First-principles data

When Cu2BeSiSe4 (I-42m) is calculated with DFT-r2SCAN, the maximum Pockels coefficient r_max is 0.32 pm/V, the (n³r)_max is 7.30 pm/V and the highest n³r normalized by the relative permittivity in the field direction is 0.73 pm/V. When aluminium tetraoxycarbide (Al4CO4) (Cmc2_1) is calculated with DFT-r2SCAN, the maximum Pockels coefficient r_max is 0.40 pm/V. We ran DFT-r2SCAN on Ho2Be2SiO7 (P-421m) and found that its maximum Pockels coefficient r_max is 0.21 pm/V, its (n³r)_max is 1.32 pm/V and its highest n³r normalized by the relative permittivity in the field direction is 0.12 pm/V. We ran DFT-r2SCAN on GaSi3C3N (Pm) and found that its maximum Pockels coefficient r_max is 0.40 pm/V, its (n³r)_max is 6.27 pm/V and its highest n³r normalized by the relative permittivity in the field direction is 0.63 pm/V. When Al2AsP (P-4m2) is calculated with DFT-r2SCAN, the maximum Pockels coefficient r_max is 1.06 pm/V, the (n³r)_max is 23.1 pm/V and the highest n³r normalized by the relative permittivity in the field direction is 2.34 pm/V. We ran DFT-r2SCAN on ZnAl2GeN4 (I-42m) and found that its maximum Pockels coefficient r_max is 0.17 pm/V, its (n³r)_max is 1.82 pm/V and its highest n³r normalized by the relative permittivity in the field direction is 0.21 pm/V. We ran DFT-r2SCAN on ordered Ge0.25Si0.75 (P-4m2) and found that its maximum Pockels coefficient r_max is 0.02 pm/V, its (n³r)_max is 0.85 pm/V and its highest n³r normalized by the relative permittivity in the field direction is 0.07 pm/V. When AgAl5S8 (F-43m) is calculated with DFT-r2SCAN, the maximum Pockels coefficient r_max is 0.25 pm/V, the (n³r)_max is 3.71 pm/V and the highest n³r normalized by the relative permittivity in the field direction is 0.34 pm/V.